{"compound": "m-hafnium dioxide", "system": "substitutional magnesium on the hafnium site, net magnetization 1 μB (q = +1), 0 μB (q = 0)", "method": "r2SCAN meta-GGA", "remark": "the same atoms are lower as another defect; the host also self-traps holes; such energies were too low in their lab check", "vertical excitation energy from the VBM to the defect level, initial charge state +1 [eV]": 1.28}